Simulation summary

Calculations on the gas-phase reaction Zr(NMe2)3(OPh) → Zr(NMe2)3 + OPh with a collision-limit estimate on ωB97M(2)//PBE0-D3(BJ) (remark: not checked against measurements) yield an upper-bound log10 k(p→∞) at 200 °C, with k in s⁻¹ of -28.8, an upper-bound log10 k(p→∞) at 300 °C, with k in s⁻¹ of -20.4 and an upper-bound log10 k(p→∞) at 400 °C, with k in s⁻¹ of -14.5. With ωB97M-V with measured sublimation enthalpies, we obtain for the reaction Rh(acac)(cod)(g) + 11/2 N2H4(g) → Rh(s) + 11 HCN(g) + 2 CO(g) + 15 H2(g) (acac: acetylacetonate, cod: 1,5-cyclooctadiene) (remark: this method missed its lab check) a 298 K reaction enthalpy of 11.50 eV. With r²SCAN on HSE06 geometries, we obtain for the copper–nitrogen complex (Cu$_{i}$–N$_{O}$) in alpha-quartz SiO$_2$ (charge +1, spin 1/2, about C1 symmetry, nucleus: O with 2 Si at 1.67 to 1.68 Å and 1 Cu at 1.93 Å, 1.93 Å from the atom with the most spin) a ¹⁷O quadrupole coupling constant of 4.87 MHz and a site spin magnetisation (Voronoi-cell integration) of 0.018 electrons. With HSE06-D3(BJ)//r²SCAN+rVV10, we obtain for the reaction O-H* + In(NMe2)3 → O-In(NMe2)2* + HNMe2 (first ligand exchange) on hydroxylated bixbyite In2O3(111), with 3.4 bridging OH per nm² (1.78 nm² cell) (remark: r2SCAN+rVV10 missed its lab check on barriers; no saddle was found; the barrier from the intact adsorbed state is unknown; the path is probably at a poor site) a max(E$_j$ − E$_i$) over all states i and later states j of the reaction path, including the desorbed state of 0.80 eV. With r²SCAN+rVV10, we obtain for a shorted GaN thin-film capacitor (wurtzite structure, (0001) orientation) with MoN(0001) electrodes terminated by molybdenum (8 cation planes thick, NiAs-type MoN strained to fit the film, single domain, planes counted from the interface that the polarization points away from) (remark: not checked against measurements; an interface reacted) a PDOS of cation plane 7 at the Fermi level of 0.0064 per eV per cation and a PDOS of cation plane 8 at the Fermi level of 0.066 per eV per cation. Calculations on CH$_2$NH* -> CHNH* + H* on IrSi(011) with Si termination, in the b < a < c setting with RPBE//rev-vdW-DF2 yield an E$_{TS}$ − E$_{IS}$, with the adsorbed reactant as initial state of 0.46 eV and a TS energy vs. gas-phase reactant of -0.50 eV. With PBE0-D3(BJ), we obtain for the gas-phase reaction [CaMe2]2 → 2 CaMe2 (remark: not checked against measurements) a dissociation enthalpy ΔH at 298 K of 215.2 kJ mol⁻¹ and a reaction entropy ΔS$_r$ (298 K, 1 bar) of 175 J/(mol K). Calculations on layer of N adatoms on the (110) surface of CoSi$_2$ with mixed Co-Si termination (surface cell area 1.21 nm²) with harmonic free energies on optB88-vdW//rev-vdW-DF2 (remark: not checked against measurements; rough, and ignores reactions; a lower bound, as no denser layer was counted) yield an equilibrium adlayer density at 200 °C in 10 Pa N$_2$ of 4.9 per nm². With r²SCAN+rVV10, we obtain for MoCl5 adsorbed on a full inhibitor layer of butanethiol (bound by BuSH + OH* → C4H9S* + H2O; 5.7 per nm²), less one molecule per cell, on wurtzite CoO(0001) with 5.7 bridging OH per nm² (a model of cobalt's native oxide) (1.40 nm² cell) (remark: it binds more strongly between the inhibitors; its electronic state is in doubt; the adsorbed precursor has a lower state, perhaps behind a barrier; the adsorbed precursor is ionized, so this holds only at about one per cell) a smallest separation between an Cl atom of the molecule and an H atom of an inhibitor of 2.63 Å, a precursor Mo height relative to the top of the undisturbed layer (highest heavy atom) of 0.7 Å and a Bader net charge of the adsorbate of -0.57 e. With rev-vdW-DF2, we obtain for the band of the As-H stretch of AsH2 bonded to Si (2 modes per cell) at the reacting site after the step AsH3(g) → AsH2* + H* (at the two atoms of one dimer (bare Si and bare Si)) on silicon (001) (clean, 2x1 reconstruction) (cell area 2.4 nm²) (remark: the product may have lower forms) an intensity-weighted average harmonic wavenumber of 2045 1/cm. With r2SCAN, we obtain for an O atom (bonded to 1 In, 1 Ga and 1 Zn; 1.94 Å from the defect) at interstitial H (charge -1; as a hydroxyl; nearest metals Ga at 2.4 Å, In at 2.8 Å, In at 2.8 Å, Ga at 2.9 Å and Zn at 2.9 Å) in reduced-density amorphous InGaZnO$_4$ (ρ = 5.53 g cm⁻³) (remark: not checked against measurements; a learned potential made the glass; it may ionize in a larger cell; metals trap two of the electrons, and in HSE06 such forms are almost never as stable as charge +1; includes a lasting rearrangement of the glass; without the cell's charged background, about 0.2 eV higher per unit of positive charge; with the core hole its sign may differ) an initial-state oxygen 1s core-electron binding energy minus its mean value in the film without defects of 0.40 eV and an O 1s binding energy shift in the initial-state approximation, relative to the same atom without the defect of 0.15 eV. Calculations on the reaction O-H* + SiMe2(nBu)(NMe2) → O-SiMe2(nBu)* + HNMe2 (SiMe2(nBu)(NMe2) = butyl(dimethylamino)dimethylsilane) on non-crystalline Al$_2$O$_3$ with 7.2 surface OH groups per square nanometer (2.22 nm² slab cell, gas phase at 10 Pa) with transition-state theory on HSE06-D3(BJ)//r²SCAN+rVV10 (remark: r2SCAN+rVV10 missed its lab check on sticking probabilities; a lower path may exist; one patch of a glass that a learned potential made; the slab has a lower form) yield a common logarithm of the net per-site reaction rate in s⁻¹ at 150 °C, competition from other reactions ignored of -1.1, a common logarithm of the net per-site reaction rate in s⁻¹ at 250 °C, competition from other reactions ignored of -1.8, a common logarithm of the net per-site reaction rate in s⁻¹ at 350 °C, competition from other reactions ignored of -2.2 and a common logarithm of the net per-site reaction rate in s⁻¹ at 450 °C, competition from other reactions ignored of -2.6. With r²SCAN-D4//ωB97X-D3(BJ), we obtain for the gas-phase dissociative electron attachment e⁻ + TeHI → TeI + H⁻ (remark: not checked against measurements) a thermodynamic energy threshold E$_{thr}$ at 0 K of 1.76 eV. With HSE06 on r²SCAN geometries, we obtain for Sn-substituted InAs (F-43m, In-site dopant fraction 6.25%, dopant concentration 1.1×10²¹ cm⁻³) (periodic dopant array, charge state q = 0, cell fixed to the undoped r2SCAN+rVV10 lattice, no SOC) (remark: this method missed its lab check; the sampled k-points may miss some valleys) a Fermi level relative to the valence band maximum of 1.687 eV, an optical band gap widening of 1.423 eV, an optical m* for n-type carriers of 0.255 m_e and a bare plasma frequency ω$_p$ of 2.45 eV. Calculations on Er-substituted polar orthorhombic HfO$_2$ with Er on 6.25% of cation sites and 1.56% of the O sites vacant to compensate it (coherently strained (111) film, -2% biaxial, disorder represented by one Hf$_{30}$Er$_2$O$_{63}$ quasirandom cell, single ferroelectric domain, 1-axis long, 3-axis parallel to the fluorite-referenced polarization) with PBEsol (remark: not checked against measurements) yield a piezoelectric stress coefficient e$_{33}$ of -1.53 C m⁻², a piezoelectric stress coefficient e$_{31}$ of -0.92 C m⁻², a piezoelectric stress coefficient e$_{32}$ of -1.39 C m⁻², a piezoelectric stress coefficient e$_{15}$ of -0.09 C m⁻² and a piezoelectric stress coefficient e$_{24}$ of 0.73 C m⁻². Calculations on tetrakis(dimethylamido)hafnium adsorbed on a full inhibitor layer of HCOOH (bound by HCOOH → CHO2* + ½ H2; 6.7 per nm²), less one molecule per cell, on clean Cu(111) (1.48 nm² supercell) with transition-state theory on r²SCAN+rVV10 (remark: not checked against measurements; the inhibitors move aside, over an unknown barrier; with estimated vibrations) yield a k$_B$ T² d ln k$_{des}$/dT for molecular desorption at 250 °C of 1.33 eV, a log₁₀ of the Arrhenius prefactor for desorption of the intact molecule, in s⁻¹, at 250 °C of 22.3, a log10 k$_{des}$ (k$_{des}$ in s⁻¹) for desorption of the intact molecule at 150 °C of 6.5, a log10 k$_{des}$ (k$_{des}$ in s⁻¹) for desorption of the intact molecule at 250 °C of 9.5 and a log10 k$_{des}$ (k$_{des}$ in s⁻¹) for desorption of the intact molecule at 350 °C of 11.6. With r²SCAN+rVV10//rev-vdW-DF2, we obtain for SiI(CH$_3$)$_3$* → SiI(CH$_3$)$_2$* + CH$_3$* on Mo(110) (remark: the same calculation in rev-vdW-DF2 missed its lab check; the path may rise further; only an estimate, as no saddle converged; further bonds break past the saddle; the top lies below the separated reactants or products) an E$_{TS}$ − E$_{IS}$, with the adsorbed reactant as initial state of 0.30 eV and a TS energy vs. gas-phase reactant of -0.96 eV. With HSE06, we obtain for one excess H2O in molecular or dissociated (2 OH) form in a-InGaZnO (In/Ga/Zn = 2/1/1) (mean over near-void sites) (remark: a learned potential made the glass; not checked against measurements, and a related check on crystals missed) an energy of two hydroxyls relative to the intact molecule of -0.53 eV. With PBEsol, we obtain for a 2-atom Pt cluster on bare β-Mo2N(001) (lowest heaped or upright form) a shortest Pt-Pt bond length in the cluster of 2.33 Å, a shortest distance to a surface Mo atom of 2.64 Å, a cluster charge by Bader (QTAIM) partitioning of -0.95 e, a μ$_{spin}$(cluster), Hirshfeld of 0.0 Bohr magnetons and an adhesion energy from a single-point free-cluster reference at the supported geometry (positive if bound) of 5.93 eV. Calculations on the He–Fe pair (neutral atoms, isolated) (lowest state identified, spin-unrestricted SCF) with scalar-relativistic r²SCAN yield a net number of unpaired spins at a separation of 1.5 Å of 4, a net number of unpaired spins at a separation of 1.6 Å of 4, a net number of unpaired spins at a separation of 1.8 Å of 4, a net number of unpaired spins at a separation of 2 Å of 4, a net number of unpaired spins at a separation of 2.2 Å of 4 and a net number of unpaired spins at a separation of 2.4 Å of 4. With r²SCAN+rVV10 with PBEsol's Born charges and ε∞, we obtain for Sr-alloyed rock-salt MgO containing 4 Sr in place of Mg per 16 formula units (one special quasirandom structure, stress-free geometry, space group P1, pseudocubic a ≤ b ≤ c, mechanically clamped single domain at 0 K) (remark: this method missed its lab check; the cell is polar, so this may be a frozen ferroelectric's response; r2SCAN+rVV10 misses the rise in permittivity seen in real (Be,Mg)O films) a smallest principal static dielectric constant ε$_s$,min of 22.3, an intermediate principal static relative permittivity of 38.5 and a static relative permittivity ε$_r$ (maximum principal value) of 44.9. Calculations on TiO$_2$:Mg (rutile, 1 Mg_Ti + 1 V_O in 8 f.u.) (pseudomorphic (110) film on SnO$_2$, lowest-energy arrangement identified, space group P1, parent rutile axes, a ≤ b, single-domain constant-strain response at 0 K) with LDA (remark: the same calculation in r2SCAN+rVV10 missed its lab check; for one orientation of the dopants; the cell is polar, so this may be a frozen ferroelectric's response; undoped rutile TiO2 comes out much too soft) yield a smallest principal static dielectric constant ε$_s$,min of 29.8, an intermediate principal static relative permittivity of 31.5 and a static relative permittivity ε$_r$ (maximum principal value) of 50.4. With PBEsol, we obtain for anatase TiO2 with 1 In for Ti and 1 V for Ti in 8 formula units (lowest arrangement found, stress-free, space group Cmm2, the ideal anatase cell's axes a ≤ b) (remark: not checked against measurements) an a of 3.692 Å, a b-axis lattice constant of 3.800 Å, a unit cell parameter c of 10.129 Å and a unit-cell volume per formula unit (V/Z) of 35.53 Å3. Calculations on a fluorine atom occupying an oxygen lattice site in ZrSiO$_4$ [I4$_1$/amd, no. 141] (in the q = +1 charge state) with r2SCAN (remark: such values missed their lab check) yield an O 1s binding energy shift relative to defect-free bulk in the initial-state approximation (single atom 3.3 Å from the defect centre) of 0.23 eV, an O 1s binding energy shift relative to defect-free bulk in the initial-state approximation (single atom 4.2 Å from the defect centre) of 0.56 eV and an O 1s binding energy shift relative to defect-free bulk in the initial-state approximation (single atom 4.4 Å from the defect centre) of 0.42 eV.